First-principles data

single Cu adatom at an Sb-substituted A-type step of Cu(111), with every second edge atom replaced by Sb; r2SCAN+rVV10 (remark: the adatom is metastable, as it's lower once it enters or rearranges the surface; the added element's arrangement is assumed); energy at the step's foot relative to the terrace -0.534 eV